First-principles data

Compound & Symmetry & System & Method & Remark & Result & experimental value \\
\hline
Y3Rh2Sn & - & (101) film, about 10 Å thick (on the ordered crystal's own axes) & r2SCAN & - & WF 3.2 eV & - \\
orthorhombic Ti2Ni3Si4 (110) & #64 & 4.7 Å film & HSE06 & doubtful: it includes the strain energy of another functional's geometry & γ_surf 2.0 J/m^2 & - \\
hexagonal Ca2Cu2AsSb & #187 & neutral Cu vacancy defect (next to 3 Sb), 24-atom cell & optB88-vdW & doubtful: the average over energy may be far from the value at the Fermi level itself, and can even change the other way & near-Fermi-level density of states (DOS, window half-width ≈ 0.4 eV) 0.130 states/eV per atom & - \\
AuInSn & P42/mmc & Ge substituting for Sn, 12.5% Ge & HSE06 & - & near-Fermi-level density of states (DOS, window half-width ≈ 0.4 eV) 0.313 states/eV per atom & - \\
Zr3Co2PdAl3 & P31m & neutral Zr vacancy, 27-atom cell, from the pure elements & r2SCAN & - & formation energy E_f 4.0 eV & - \\
monoclinic Nb2VCr21 & #12 & - & HSE06 & - & theoretical band gap 0.0 eV & - \\
NaLa2C3O9F & P-6m2 & - & HSE06 & - & unit-cell parameter a 5.096 angstrom; lattice constant c 8.689 angstrom & - \\
orthorhombic YSc6N7 & #71 & As substitutional on N (site 4 of 4), 1 in 14 & LDA & doubtful: it includes the strain energy of another functional's geometry & ΔE_sub 4.6 eV & - \\
Ta2RuFe3 & P63/mmc & (10-10) surface, 12.4 Å film & HSE06 & doubtful: it includes the strain energy of another functional's geometry & γ_surf 2.5 J/m^2 & - \\
tetragonal ZrWAg & #129 & - & r2SCAN+SOC & - & near-Fermi-level density of states (DOS, window half-width ≈ 0.4 eV) 0.587 states/eV per atom & - \\
rhombohedral Ta2NiAl3 & #166 & Pb substitutional on Al, 1 in 12 & r2SCAN & - & near-Fermi-level density of states (DOS, window half-width ≈ 0.4 eV) 0.456 states/eV per atom & - \\
α-NiMoO4 & C2/m & N substituting for O (site 3 of 5), 3.12% N & optB88-vdW & doubtful & theoretical maximum gap around the Fermi energy 0.355 eV & undoped NiMoO4 (C2/m): band gap = 2.0 eV \\
hexagonal Y3Sc3RhSi2 & #189 & - & PBEsol & - & formation enthalpy -0.7 eV atom⁻¹ & - \\
orthorhombic Zr2Ru3PdSi3 & #38 & neutral Si vacancy defect (next to 1 Pd, 6 Ru and 2 Zr), 36-atom cell & r2SCAN & - & near-Fermi-level density of states (DOS, window half-width ≈ 0.4 eV) 0.519 states/eV per atom & - \\
Cr & Im-3m & V substituting for Cr, 1 in 32 & PBEsol & - & ΔE_sub -0.4 eV & - \\
tetragonal VCr7 (100) & #139 & 6.0 Å film & HSE06 & - & WF 4.9 eV & - \\
monoclinic SrPbZr3O8 & #8 & - & PBEsol & - & bulk modulus B_0 105 GPa & - \\
trigonal HfNbSnS6 & #149 & - & PBEsol+DMFT & - & theoretical band gap 0.0 eV & - \\
orthorhombic In2TeMoO8 & #65 & - & r2SCAN & - & unit-cell parameter a 6.682 angstrom; length of lattice vector b 6.869 angstrom; lattice constant c 6.431 angstrom; theoretical density 6.538 g/cc; mean distance to the closest neighbouring atom 1.998 angstrom & - \\
Sc3AsS2 & P-3m1 & Si substituting for As, 1 in 4 & r2SCAN & - & near-Fermi-level density of states (DOS, window half-width ≈ 0.4 eV) 0.409 states/eV per atom & - \\
TaW2MoGe8 & Pm & neutral Ge vacancy (site 5 of 8), 24-atom cell & PBEsol & - & near-Fermi-level density of states (DOS, window half-width ≈ 0.4 eV) 0.363 states/eV per atom & - \\
NbPt3 & - & (100) film, about 9 Å thick, with Ni for the outermost Pt & HSE03 & - & WF 4.4 eV & - \\
orthorhombic Sc3BiTe2 (001) & #71 & 12.4 Å film & vdW-DF3-opt2 & - & near-Fermi-level density of states (DOS, window half-width ≈ 0.2 eV) 0.835 states/eV per atom & - \\
trigonal HfTiInN (10-10) & #164 & 8.2 Å film & PBEsol & - & near-Fermi-level density of states (DOS, window half-width ≈ 0.2 eV) 0.841 states/eV per atom & - \\
post-perovskite MgGeO3 & #63 & Sn substitutional on Mg, 1 in 6 & r2SCAN & doubtful: it includes the strain energy of another functional's geometry & ΔE_sub 5.9 eV & - \\
tetragonal Sc2Pd2Sn (100) & #127 & 11.2 Å film & PBEsol & - & γ_surf 1.5 J/m^2 & - \\
rhombohedral Rb2AuCl (10-10) & #166 & 5.4 Å film & r2SCAN & - & theoretical direct band gap 3.129 eV & - \\
cubic ordered Mg0.25Cd0.75Se & #215 & As substitutional on Se, 1 in 16 & r2SCAN+D4 & - & ΔE_sub 2.6 eV & - \\
TiV5W6 & Immm & (001) surface, 19.5 Å film & r2SCAN+SOC & doubtful: it includes the strain energy of another functional's geometry & γ_surf 3.1 J/m^2 & - \\
hexagonal CaAu5 & #191 & Pd substitutional on Au (8-fold site), 1 in 30 & PBEsol & doubtful & ΔE_sub -0.4 eV & - \\
orthorhombic Ta2VRu5 (100) & #55 & 8.0 Å film & PBEsol & - & theoretical band gap 0.0 eV & - \\
triclinic ordered Sn0.4Ge0.2Si0.4 & #1 & As substitutional on Si (site 2 of 4), 1 in 12 & HSE06 & doubtful: it includes the strain energy of another functional's geometry & ΔE_sub 0.5 eV & - \\